First-principles data

Al4In3P3As4 [R3m], 1.5 GPa
functional: DFT (PBEsol)
hole mass (harmonic mean over directions): 0.243 m_e

WO2 [P63/mmc]
functional: rVV10
hole mass (harmonic mean over directions): 0.444 m_e
shear modulus (Hill average): 60.98 GPa
Young's modulus (Hill average): 154.8 GPa
elastic constant C11: 503.4 GPa
elastic constant C12: 168.5 GPa

Hf2N2O [Cmc21]
functional: DFT (PBE)
remark: doubtful
hole mass (harmonic mean over directions): 1.957 m_e

GaLiCs2H4F2 [C2/m], uniaxially strained by +2% along [001]
functional: PBE+D4
hole mass (harmonic mean over directions): 1.032 m_e

GeSi3O8 [Pmmm]
functional: DFT (PBEsol)
hole mass (harmonic mean over directions): 1.253 m_e

Zr3HfS8 [P-43m]
functional: r2SCAN+rVV10
remark: doubtful
hole mass (harmonic mean over directions): 0.889 m_e

CuLaS2 [P21/c], uniaxially strained by +1% along [010]
functional: DFT (PBE)
hole mass (harmonic mean over directions): 0.501 m_e
energy relative to the unstrained cell: 0.665 meV/atom
uniaxial stress, positive in tension: 1.018 GPa

Ti4LaPb2NaO12 [P-42m]
functional: DFT (r2SCAN)
hole mass (harmonic mean over directions): 1.165 m_e

M'-YTaO4 [P2/c]
functional: DFT (PBE)
hole mass (harmonic mean over directions): 1.868 m_e

SnSiO4 [F-43m]
functional: DFT (PBEsol)
remark: doubtful
hole mass (harmonic mean over directions): 2.511 m_e

Sn2SSe3 [P-3m1], -0.5% biaxial strain in the (0001) plane
functional: PBE+D3(BJ)
hole mass (harmonic mean over directions): 0.604 m_e
energy relative to the unstrained cell: 0.480 meV/atom
mean in-plane stress, positive in tension: -0.615 GPa

Sr3SnTi2O9 [P4/mmm]
functional: DFT (LDA)
remark: doubtful
hole mass (harmonic mean over directions): 1.151 m_e

Ti2ScKO6 [Amm2]
functional: DFT (PBE)
hole mass (harmonic mean over directions): 1.732 m_e

AlAs [F-43m], at the lattice parameters of AlP
functional: DFT (PBE)
hole mass (harmonic mean over directions): 0.276 m_e

ZnCdMg2O4 [Cm]
functional: DFT (PBEsol)
remark: doubtful
hole mass (harmonic mean over directions): 0.707 m_e

ZrHfO4 [Pc], ε_biax = +1.5% in the (100) plane
functional: DFT (PBE)
hole mass (harmonic mean over directions): 2.117 m_e
energy relative to the unstrained cell: 5.082 meV/atom
mean in-plane stress, positive in tension: 4.778 GPa

BaCaSn2O6 [I-42m]
functional: DFT (r2SCAN)
remark: doubtful
hole mass (harmonic mean over directions): 1.593 m_e

InCu2ScO4 [C2/m], ε_biax = -3% in the (010) plane
functional: DFT (LDA)
remark: doubtful
hole mass (harmonic mean over directions): 1.777 m_e

NbAlSr2O6 [P4/mmm], at the lattice parameters of Sr2ScNbO6
functional: DFT (r2SCAN)
remark: doubtful
hole mass (harmonic mean over directions): 1.339 m_e

cubic perovskite KGeI3
functional: TPSS
hole mass (harmonic mean over directions): 0.054 m_e

rutile TiO2 [P42/mnm], ε_biax = -3% in the (001) plane
functional: DFT (PBE)
hole mass (harmonic mean over directions): 1.855 m_e
energy relative to the unstrained cell: 21.73 meV/atom
mean in-plane stress, positive in tension: -11.19 GPa
measured: unstrained TiO2 (anatase, I41/amd): hole mass 0.8 m_e (298 K)

zincblende BeTe
functional: DFT (PBE)
hole mass (harmonic mean over directions): 0.284 m_e

In2Sc3N5 [R-3m]
functional: DFT (PBEsol)
hole mass (harmonic mean over directions): 0.400 m_e

AlInO3 [R32]
functional: RPBE
remark: doubtful
hole mass (harmonic mean over directions): 1.867 m_e

HgCd2BeSe4 [Pm]
functional: SCAN
hole mass (harmonic mean over directions): 0.216 m_e

tetragonal ZrOS, ε_biax = -3.6% in the (110) plane
functional: DFT (PBEsol)
hole mass (harmonic mean over directions): 0.485 m_e
energy relative to the unstrained cell: 43.11 meV/atom
mean in-plane stress, positive in tension: -15.04 GPa

InSc3N4 [R-3m], ε_biax = -2% in the (0001) plane
functional: DFT (PBEsol)
hole mass (harmonic mean over directions): 0.387 m_e
energy relative to the unstrained cell: 14.45 meV/atom
mean in-plane stress, positive in tension: -10.10 GPa

Ti2ZrPb3O9 [Pmm2], ε_biax = -1.5% in the (100) plane
functional: DFT (LDA)
hole mass (harmonic mean over directions): 0.449 m_e
energy relative to the unstrained cell: 4.599 meV/atom
mean in-plane stress, positive in tension: -3.637 GPa

GeSi5N8 [I-4], uniaxially strained by +1.5% along [110]
functional: DFT (LDA)
remark: doubtful
hole mass (harmonic mean over directions): 1.253 m_e

Ba3B2P4 [P212121]
functional: DFT (PBEsol)
hole mass (harmonic mean over directions): 1.855 m_e

TaLi7O6 [R3], uniaxially strained by +3% along [0001]
functional: DFT (LDA)
hole mass (harmonic mean over directions): 1.159 m_e
energy relative to the unstrained cell: 3.681 meV/atom
uniaxial stress, positive in tension: 4.707 GPa

ScInGa2O6 [R3], +3% biaxial strain in the (0001) plane, other dimensions held
functional: DFT (PBE)
hole mass (harmonic mean over directions): 2.477 m_e
mean in-plane stress, positive in tension: 11.45 GPa